Q: What does binary-encounter-Bethe (BEB) theory on G0W0 levels//ωB97X-D3(BJ) give for gaseous InCl2(NH3) (name: amminedichloroindium) (remark: not checked against measurements)?
A: The incident electron energy at maximum ionization cross section is 70 eV.

Task: estimate the binary-encounter-Bethe (BEB) theory on G0W0 levels//ωB97X-D3(BJ) result for gaseous SnH3(hmds) (name: (bis(trimethylsilyl)amido)trihydridotin) (remark: not checked against measurements).
Answer: incident electron energy at maximum ionization cross section 67 eV

Q: What does binary-encounter-Bethe (BEB) theory on G0W0 levels//ωB97X-D3(BJ) give for gaseous GaCl(OH2) (name: aquachlorogallium) (remark: not checked against measurements)?
A: The incident electron energy at maximum ionization cross section is 72 eV.

Q: What does binary-encounter-Bethe (BEB) theory on Hartree-Fock orbitals with an ωB97M-V threshold give for gaseous PCl2(hmds) (name: (bis(trimethylsilyl)amino)dichlorophosphine) (remark: not checked against measurements)?
A: The incident electron energy at maximum ionization cross section is 72 eV.